With r²SCAN+rVV10, we obtain for a free-standing HfO₂ slab (parent phase: polar orthorhombic Pca21, orientation: (001), cation layers: 6) (polar axis c, at +3% biaxial strain, with 1 × (OH⁻ added on the positive face and H⁺ added on the negative face) per 28 Å² cell) (remark: the same calculation in HSE06 missed its lab check; sensitive to the arrangement of H; the k-mesh can miss a band edge) an ionisation potential from the bulk valence band maximum at the positively polarised face of 6.91 eV and an IP (bulk VBM, P⁻ surface) of 6.37 eV.
Calculations on a free-standing (110) slab of tetragonal (P42/nmc) ZrO₂ with 8 cation layers (indexed on a 3.6 × 3.6 × 5.2 Å cell, in-plane lattice relaxed, with areas as cut, bare) with HSE06 on r²SCAN+rVV10 geometries (remark: this method missed its lab check; the k-mesh can miss a band edge) yield an ionization energy (IE) from the bulk VBM to the mean vacuum level of the two faces of 8.93 eV.
Calculations on a free-standing (110) film of 5 cation layers cut from polar orthorhombic (Pca21) Hf0.5Zr0.5O2 (polar axis c, Hf and Zr in alternate planes, bare) with r²SCAN+rVV10 (remark: not checked against measurements; the k-mesh can miss a band edge) yield an ionization potential (IP) at the face with the higher vacuum level of 5.79 eV, an ionisation energy on the lower-vacuum-level side of 5.52 eV, an E_vac − E_CBM at the surface with the higher vacuum level of 2.10 eV, an electron affinity Eea of the termination with the lower vacuum energy of 1.84 eV and a calculated bandgap (counting any surface states) of 3.69 eV.